Simulation summary

Task: estimate the HSE result for C₈NbTa₇ in P2/m, No. 10.
Answer: density of states within about 0.4 eV of the Fermi energy 0.265 states/eV per atom

Q: What does HSE give for Ga₃GeIrScSnY₂ in Pm, No. 6?
A: The density of states within about 0.4 eV of the Fermi energy is 0.237 states/eV per atom and the energy relative to the composition-weighted average of Y₂ScIrGa₃Ge₂ and Y₂ScIrGa₃Sn₂ in their Amm2 forms is 9.171 meV atom⁻¹.

Task: estimate the r²SCAN+SOC result for Sn(Ga) in Cu₂GaRuSc₄ in R3̄m, No. 166 (1 in 4).
Answer: density of states within about 0.4 eV of the Fermi energy 0.566 states/eV per atom

Q: What does LDA give for a neutral Zn-on-Cu antisite (4-fold site) in Cu5ZnO8 in F-43m (28-atom cell)?
A: The density of states within about 0.4 eV of the Fermi energy is 0.979 states/eV per atom, the net μ_spin per cell is 0.000 Bohr magnetons and the maximum local spin moment is 0.000 Bohr magnetons.